First-principles data

[r²SCAN ΔSCF] metal-insulator-metal stack (amorphous HfO2, TiN(001) electrodes, O excess of 5.2 atoms/nm²), Hf atom (bonded to 6 O at 1.96 to 2.54 Å; 2.6 Å from the defect's centre; 5.5 Å into the amorphous HfO2 from the electrode's outer plane) at an O vacancy (4.2 Å into the amorphous HfO2 from the electrode's outer plane) in a stack (remark: atoms' shifts narrowly missed their lab check; one small model of the interface; the stack has a lower, rebuilt form; includes a wider rearrangement of the stack; atoms move off their sites; the defect has rebonded away from its first site; the shift's zero is unsure by a few tenths of an eV; the frozen core made Hf's shifts 21% too large in test molecules): Hf 4f CLS vs. the mean BE 3–5.5 Å from the metal in defect-free a-HfO2 = 0.19 eV
[r²SCAN ΔSCF] monoclinic hafnium oxide, In–F complex (In_Hf–F_O), charge 0, on the O site with 3 Hf at 2.04 to 2.14 Å, atom: Hf with 6 O at 2.05 to 2.19 Å and 1 F at 2.15 Å, 2.1 Å from the defect (remark: such values missed their lab check, which had only other elements; the frozen core may make Hf's shifts 10 to 20% too large): Hf 4f XPS chemical shift relative to the defect-free host = 0.32 eV, Hf 4f initial-state CLS vs. defect-free bulk = 0.29 eV, screening contribution to the Hf 4f binding-energy shift with respect to the pristine crystal = 0.03 eV
[r²SCAN ΔSCF on HSE06 geometries] orthorhombic Hf0.5Zr0.5O2(100) film on an amorphous SiO2 substrate, Hf atom (bonded to 6 O at 2.04 to 2.22 Å; 2.2 Å from the defect's centre; 1.5 Å into the orthorhombic Hf0.5Zr0.5O2 from the interface) at an O vacancy (charge +2; 0.4 Å into the orthorhombic Hf0.5Zr0.5O2 from the interface) in a stack (remark: atoms' shifts narrowly missed their lab check; one small model of the interface; the alloy is an ordered stand-in; atoms move off their sites; the frozen core made Hf's shifts 21% too large in test molecules): Hf 4f core-level shift relative to the same atom in the defect-free structure = 0.94 eV
[HSE06 ΔSCF on r²SCAN geometries] HfZrO4 in Pc, interstitial H, polar orthorhombic phase, Hf and Zr in alternate (001) planes, charge -1, atom: Hf with 1 H at 2.02 Å and 7 O at 2.07 to 2.40 Å, 2.0 Å from the defect (remark: such values missed their lab check, which had only other elements; the frozen core may make Hf's shifts 10 to 20% too large): Hf 4f XPS chemical shift relative to the defect-free host = -0.28 eV
[r²SCAN ΔSCF on HSE06 geometries] HfO2 on GaN(0001), Hf atom (bonded to 7 O at 2.04 to 2.23 Å; 3.4 Å into the amorphous HfO2 from the interface at the N face (000-1) of GaN) in a stack (remark: atoms' shifts narrowly missed their lab check; one small model of the interface; the frozen core made Hf's shifts 21% too large in test molecules): Hf 4f chemical shift from the average binding energy in the bulk-like region of the amorphous HfO2 = -0.39 eV
[PBEsol ΔSCF on r²SCAN geometries] TiN(111)–orthorhombic Hf0.5Zr0.5O2–TiN(111) sandwich structure with its oxygen content raised by 5.6 atoms/nm², Hf atom (bonded to 1 H at 1.95 Å and 5 O at 2.04 to 2.17 Å; bonded to the added H; 3.0 Å into the orthorhombic Hf0.5Zr0.5O2 from the electrode's outer plane that the polarization points towards) at interstitial H (2.5 Å into the orthorhombic Hf0.5Zr0.5O2 from the electrode's outer plane that the polarization points towards) in a stack (remark: atoms' shifts narrowly missed their lab check; one small model of the interface; the oxide has a head-to-head domain wall; without the defect, a final state screened by an electron from the metal, up to 1 eV under the poorly screened one; a final state screened by an electron from the metal, up to 1 eV under the poorly screened one; the frozen core made Hf's shifts 21% too large in test molecules): Hf 4f core-level shift relative to the same atom in the defect-free structure = -0.20 eV, Hf 4f core-level shift in the initial-state approximation, with respect to the same atom in the absence of the defect = -0.41 eV, contribution of final-state screening to the hafnium 4f XPS shift compared with the same atom without the defect = 0.21 eV
[PBEsol ΔSCF on HSE06 geometries] layer of (001)-oriented m-HfO2 with an amorphous SiO2 underlayer, Hf atom (bonded to 7 O at 2.05 to 2.27 Å; 2.6 Å from the defect's centre; 1.0 Å into the monoclinic HfO2 from the interface) at an O vacancy with added 2 H (charge +4; 0.9 Å into the amorphous SiO2 from the interface) in a stack (remark: atoms' shifts narrowly missed their lab check; one small model of the interface; includes a wider rearrangement of the stack; atoms move off their sites; the passivant doesn't stay bonded at the defect; the defect has rebonded away from its first site; the frozen core made Hf's shifts 21% too large in test molecules): EB(Hf 4f) − mean EB(Hf 4f, interior of defect-free monoclinic HfO2) = 1.38 eV, Hf 4f core-level shift in the initial-state approximation, referenced to the average over interior sites of defect-free m-HfO2 = 1.25 eV, Hf 4f core-level shift due to final-state effects, taking as reference the mean line inside the defect-free monoclinic HfO2 layer = 0.13 eV
[r²SCAN ΔSCF on HSE06 geometries] HfO2-on-SiO2 dielectric stack on the (110) surface of silicon, Hf atom (bonded to 5 O at 1.88 to 2.10 Å; 4.0 Å into the amorphous HfO2 from the SiO2/HfO2 interface nearest the channel's lower face) in a stack (remark: atoms' shifts narrowly missed their lab check; one small model of the interface; a final state kept from drawing electrons into an empty level; the frozen core made Hf's shifts 21% too large in test molecules): Hf 4f chemical shift from the average binding energy in the bulk-like region of the amorphous HfO2 = -0.37 eV
[PBEsol ΔSCF on r²SCAN geometries] IGZO in P2/m, F–Hf complex (F_i–Hf_In), Ga and Zn ordered in rows, charge 0, on the In site with 6 O at 2.17 to 2.23 Å, atom: Hf with 7 O at 2.12 to 2.31 Å and 1 F at 2.20 Å, part of the defect (remark: such values missed their lab check, which had only other elements; the frozen core may make Hf's shifts 10 to 20% too large): Hf 4f BE shift referenced to the hafnium-on-gallium defect with charge +1 = 0.09 eV
[HSE06 ΔSCF on r²SCAN geometries] low quartz (silica), H–Hf complex (H_i–Hf_Si), charge -1, atom: Hf with 1 H at 1.90 Å and 4 O at 1.95 to 1.99 Å, part of the defect (remark: such values missed their lab check, which had only other elements; the frozen core may make Hf's shifts 10 to 20% too large): Hf 4f BE shift referenced to the hafnium-on-silicon defect with charge 0 = -1.72 eV
[LAK ΔSCF on r²SCAN geometries] W(110)/m-HfO2(010)/W(110) stack with 5.6 extra O atoms per nm², Hf atom (bonded to 6 O at 2.01 to 2.30 Å and 1 N at 2.26 Å; bonded to the added N; 2.7 Å into the monoclinic HfO2(010) from the electrode's outer plane) at interstitial N (1.7 Å into the monoclinic HfO2(010) from the electrode's outer plane) in a stack (remark: atoms' shifts narrowly missed their lab check; one small model of the interface; atoms move off their sites; without the defect, a final state screened by an electron from the metal, up to 1 eV under the poorly screened one; a final state screened by an electron from the metal, up to 1 eV under the poorly screened one; the frozen core made Hf's shifts 21% too large in test molecules): Hf 4f core-level shift relative to the same atom in the defect-free structure = -0.15 eV
[PBEsol ΔSCF on HSE06 geometries] a-HfO2 on a-In2O3, Hf atom (bonded to 6 O at 1.94 to 2.49 Å; 3.0 Å from the defect's centre; 0.6 Å into the amorphous HfO2 from the interface) at an O vacancy with added 2 H (charge +4; 2.1 Å into the amorphous In2O3 from the interface) in a stack (remark: atoms' shifts narrowly missed their lab check; one small model of the interface; the passivant doesn't stay bonded at the defect; the frozen core made Hf's shifts 21% too large in test molecules): Hf 4f core-level shift relative to the same atom in the defect-free structure = 0.87 eV, Hf 4f core-level shift in the initial-state approximation, with respect to the same atom in the absence of the defect = 0.87 eV, contribution of final-state screening to the hafnium 4f XPS shift compared with the same atom without the defect = 0.00 eV
[PBEsol ΔSCF on HSE06 geometries] a-HfO2 on a-In3GaZn2O8, Hf atom (bonded to 6 O at 1.98 to 2.51 Å; 2.5 Å from the defect's centre; 2.5 Å into the amorphous HfO2 from the interface) at interstitial H (charge +1; 0.2 Å into the amorphous HfO2 from the interface) in a stack (remark: atoms' shifts narrowly missed their lab check; one small model of the interface; the frozen core made Hf's shifts 21% too large in test molecules): Hf 4f core-level shift relative to the same atom in the defect-free structure = 0.38 eV, Hf 4f core-level shift in the initial-state approximation, with respect to the same atom in the absence of the defect = 0.37 eV, contribution of final-state screening to the hafnium 4f XPS shift compared with the same atom without the defect = 0.01 eV
[PBEsol ΔSCF on r²SCAN geometries] monoclinic HfO2(010) between Pt(111) electrodes, Hf atom (bonded to 7 O at 2.05 to 2.22 Å; 5.3 Å into the monoclinic HfO2(010) from the electrode's outer plane) in a stack (remark: atoms' shifts narrowly missed their lab check; one small model of the interface; the shift's zero is unsure by a few tenths of an eV; the frozen core made Hf's shifts 21% too large in test molecules): ΔEB(Hf 4f) relative to the m-HfO2(010) average taken 3–5.5 Å from the metal electrode = -0.16 eV, Hf 4f initial-state shift with respect to the average binding energy in monoclinic HfO2(010) at 3–5.5 Å from the metal = -0.21 eV, final-state contribution to the Hf 4f core-level shift relative to the mean line 3 to 5.5 Å from the metal in monoclinic HfO2(010) = 0.05 eV
[PBEsol ΔSCF on HSE06 geometries] a-HfO2 on a-Al2O3, Hf atom (bonded to 6 O at 2.02 to 2.54 Å; 2.1 Å from the defect's centre; 4.7 Å into the amorphous HfO2 from the interface) at an O vacancy (charge +1; spin moment 1 μB; 3.1 Å into the amorphous HfO2 from the interface) in a stack (remark: atoms' shifts narrowly missed their lab check; one small model of the interface; the mean of any spin-split line; includes a move of the unpaired electrons, which photoemission may not show; the frozen core made Hf's shifts 21% too large in test molecules): Hf 4f core-level shift relative to the same atom in the defect-free structure = 0.31 eV
[r²SCAN ΔSCF on HSE06+D3(BJ) geometries] amorphous HfO2 on monolayer WSe2, Hf atom (bonded to 5 O at 1.96 to 2.18 Å; 1.6 Å into the amorphous HfO2 from the interface) in a stack (remark: atoms' shifts narrowly missed their lab check; one small model of the interface; the frozen core made Hf's shifts 21% too large in test molecules): Hf 4f chemical shift from the average binding energy in the bulk-like region of the amorphous HfO2 = 0.08 eV